First-principles data

With transition-state theory on optB88-vdW//r2SCAN+rVV10, we obtain for the reaction CCTBA → C12H9Co2O6* + H* (by C-H scission; CCTBA = dicobalt hexacarbonyl tert-butylacetylene) at a full inhibitor layer of (dimethylamino)trimethylsilane (bound by SiMe3(NMe2) → SiC5H14N* + ½ H2; 1.9 per nm²), less one molecule per cell, on clean Ru(0001) (1.57 nm² cell, gas at 10 Pa) (remark: not checked against measurements; an unconfirmed saddle; with estimated vibrations) a log10 of the net turnover frequency in s⁻¹ at 150 °C, neglecting competing reactions of 4.1, a log10 of the net turnover frequency in s⁻¹ at 250 °C, neglecting competing reactions of 4.1 and a log10 of the net turnover frequency in s⁻¹ at 350 °C, neglecting competing reactions of 4.0.